Calculated properties

compound & system & theory & remark & result \\
\hline
Ru(EtCp)(dmpd) adsorbed on Ru(0001) precovered with 7.5 O per nm² & 1.59 nm² cell, dmpd: 2,4-dimethylpentadienyl & RPBE//rev-vdW-DF2 & the same calculation in rev-vdW-DF2 missed its lab check on clean surfaces & adsorption energy (negative if bound) 0.46 eV; change in adsorption energy from the clean surface (positive if weaker) -0.17 eV \\
1-dimethylamino-2-propanol adsorbed on α-cristobalite SiO2(101) with 4.9 single silanols per nm² & molecular adsorption, coverage 0.61 nm⁻² & ωB97M-V//r2SCAN+rVV10 & the same calculation in r2SCAN+rVV10 missed its lab check & adsorption energy (negative if bound) -1.16 eV \\
CO$_{2}$ on hydroxylated α-Al$_{2}$O$_{3}$(0001) with 15.3 bridging OH per nm² & molecular adsorption, coverage 0.73 nm⁻² & ωB97M-V//r2SCAN+rVV10 & not checked against measurements & adsorption energy (negative if bound) -0.42 eV \\
atomic H adsorbed on Si(110), with one H on each top Si atom & coverage 0.80 per nm² & HSE06-D3//r2SCAN+rVV10 & not checked against measurements; at best metastable, as a reacted form is lower in r2SCAN+rVV10; a bond of the surface opens & adsorption energy (negative if bound) -0.87 eV; adsorption energy (against half a free H2 molecule) 1.40 eV \\
XeF$_{2}$ adsorbate on a fluorinated m-HfO$_{2}$($\bar{1}$11) slab, 18.3 F atoms/nm² & molecular adsorption, coverage 0.76 nm⁻² & ωB97M-V//r2SCAN+rVV10 & not checked against measurements; the surface is metastable, as it has a lower form; a bond of the surface opens & adsorption energy (negative if bound) -1.08 eV \\
adsorbed MoOCl$_{4}$ on Mo(110) with preadsorbed Cl at 8.0 atoms/nm² & in-plane cell area 1.12 nm² & r2SCAN+rVV10//rev-vdW-DF2 & the same calculation in rev-vdW-DF2 missed its lab check on clean surfaces; the layer rearranges into a higher form than its reference, and a lower one may exist; an adsorbed state may be short-lived & adsorption energy (negative if bound) -2.03 eV \\
atomic Cl adsorbed on fluorinated anatase TiO2(001), with 4.7 terminal F per nm² & adsorbate density 0.78 nm^-2 & r2SCAN+rVV10 & not checked against measurements; distant slab atoms move, so it may depend on the cell's size; the real surface's reconstruction is left out & adsorption energy (negative if bound) -0.72 eV; adsorption energy (against half a free Cl2 molecule) 0.58 eV \\
Mo(C$_{6}$H$_{6}$)$_{2}$/NH-terminated TiN(111), NH filling the next N layer & molecular adsorption, coverage 1.08 nm⁻² & vdW-DF2 & not checked against measurements; an idealized termination & adsorption energy (negative if bound) -0.56 eV \\